Computed values

Lu2ZrN2S2 (#187) by vdW-DF-cx → mean electron mass 0.55 m_e
MgZn2O3 (Cm) by DFT (PBEsol) → mean electron mass 0.22 m_e
SnSiSe4 (C2), -3% biaxial strain in the (010) plane by DFT (PBE) → mean electron mass 0.44 m_e
Ga4N3Cl3, sheet, -2% uniaxial strain along a shortest lattice vector by DFT-LDA → mean electron mass 0.39 m_e
β-Ge3N4 (#176) by DFT-LDA → mean electron mass 0.26 m_e
BeIn2P2S (P-6m2) by revTPSS (remark: doubtful: the gap is so narrow that the bands may be inverted) → mean electron mass 0.36 m_e
Al3PAs2 (#119) by PW91 (remark: doubtful) → mean electron mass 0.33 m_e
6H-ZnSe, +1.5% uniaxial strain along [1-100] by RPBE → mean electron mass 0.11 m_e; vs lab value: unstrained ZnSe (zincblende, F-43m): electron mass = 0.14 m_e
LaZrNO2 (#51), at 2.5 GPa by r2SCAN meta-GGA → mean electron mass 0.54 m_e
AlInGa4P4As2 (#8), +2% biaxial strain in the (100) plane by DFT (PBEsol) → mean electron mass 0.08 m_e
Na2MnF6 (#225) by r2SCAN meta-GGA → mean electron mass 1.93 m_e
Cs3AuTe (#194) by rSCAN → mean electron mass 0.58 m_e
WMoSe4, nanosheet by rSCAN → mean electron mass 0.43 m_e
HfTiS4 (Pc) by DFT (PBEsol) → mean electron mass 0.75 m_e
Ge2Bi2SeTe4 (#8) by r2SCAN meta-GGA (remark: doubtful) → mean electron mass 0.37 m_e
SI2 (#136) by r2SCAN+D3(BJ) (remark: doubtful) → mean electron mass 0.45 m_e